Computed values

C on Si's site next to interstitial Na in alpha-quartz SiO2 in P3221 (charge 0, spin 1/2, about C1 symmetry, nucleus: Si with 4 O at 1.60 to 1.65 Å, 2.69 Å from the atom with the most spin) was studied in PBEsol on HSE06 geometries, where its net spin within the atom's Voronoi cell equals 0.005 electrons.
Substitutional Rh on the Ga site in Al1 Ga3 P4 in P4̄3m, #215 (an ordered alloy) was studied in DD-RSH-CAM, where its shortest Rh–P separation, defect charge -1 equals 2.35 Å, its off-center distance of the Rh dopant, charge state -1 equals 0.00 Å, its shortest Rh–P separation, defect charge -2 equals 2.31 Å and its off-center distance of the Rh dopant, charge state -2 equals 0.20 Å.
One impact of a neutral 35 eV Ar atom on amorphous Al₂O₃ (bare surface) (incident along the normal, on a line that passes 0.79 Å from O 0.6 Å below the top and 0.88 Å from Al 1.2 Å below the top, slab at 0 K, depths below the host's highest atom, negative above it) was studied in r2SCAN molecular dynamics (remark: one trajectory, not a mean; a learned potential made the glass), where its total kinetic energy of the slab atoms after 1 fs equals 0.00 eV, its total kinetic energy of the slab atoms after 6 fs equals 0.00 eV, its total kinetic energy of the slab atoms after 11 fs equals 0.04 eV, its total kinetic energy of the slab atoms after 16.1 fs equals 1.42 eV, its total kinetic energy of the slab atoms after 23 fs equals 9.85 eV and its total kinetic energy of the slab atoms after 24.3 fs equals 11.08 eV.
Within one-shot HSE06 on r2SCAN+rVV10 orbitals and geometries, an unsupported 6-cation-layer (010) slab cleaved from ferroelectric o-ZrO₂ (Pca21) (polar axis c, 2×1 cell, bare, doped with 1 Ti for Zr per 54 Å² cell, dopants in the outermost cation layer) (remark: the same calculation in r2SCAN+rVV10 missed its lab check) is found to have a Ti seg. energy vs. mid-film position (favorable when negative) of -0.623 eV per Ti.
Within DD-r2SCAN, substitutional Hf on the Ga site neighboring a Ga vacancy defect in monoclinic gallia (on the Ga site with 4 O neighbours at a mean 1.84 Å and the Ga site with 4 O neighbours at a mean 1.84 Å, net spin 2 μB at charge 0 and 1 μB at charge -1) (remark: it has rearranged away from the named sites; one charge is never the lowest (negative U); the host also self-traps holes; from an extrapolated curve; such barriers missed their lab check, and real ones can be far lower) is found to have a classical thermal barrier for hole capture from the 1D configuration-coordinate model, starting charge state -1 of 0.41 eV.
Pb on Ga's site in wurtzite GaN in P63mc (charge 0, spin 1/2, about C3v symmetry, nucleus: N with 3 Ga at 1.92 Å and 1 Pb at 2.25 Å, with the most spin) was studied in DD-PBE0 on HSE06 geometries, where its ¹⁴N isotropic hyperfine coupling constant equals 56.2 MHz, its dipolar hyperfine coupling T of ¹⁴N (A∥ = A_iso + 2T) equals 9.70 MHz, its ¹⁴N NQCC equals -0.07 MHz and its net spin within the atom's Voronoi cell equals 0.188 electrons.
An O atom (bonded to 1 Ga at 1.97 Å, 2 Zn at 1.99 to 2.04 Å and 1 In at 2.36 Å; 2.9 Å from the defect's centre; 3.3 Å into the amorphous InGaZnO4 from the interface) at Cu on Ga's site with added H (charge -1; 3.7 Å into the amorphous InGaZnO4 from the interface) in a stack of a-SiO₂/a-InGaZnO₄ stack (model 2) was studied in r2SCAN ΔSCF on HSE06 geometries (remark: atoms' shifts narrowly missed their lab check; one small model of the interface; includes a wider rearrangement of the stack; a lower structure may be missing), where its O 1s CLS vs. mean BE inside defect-free a-InGaZnO₄ equals -0.15 eV.
Within rev-vdW-DF2, an ordered monolayer of the sulfonic acid C10H5F17O3S (R-SO3H → RSO3* + H*, R = 1H,1H,2H,2H-perfluorodecyl, H* on a surface anion) on adsorbate-free monoclinic HfO₂(001) surface (1.9 molecules per nm², 1 per cell) (remark: includes a rearrangement of the surface) is found to have a tail gauche bond count of 0 per cell, an average number of molecule–surface bonds of 2 per molecule and an average distance from the adsorbate's O to the surface Hf atoms it is bonded to of 2.21 Å.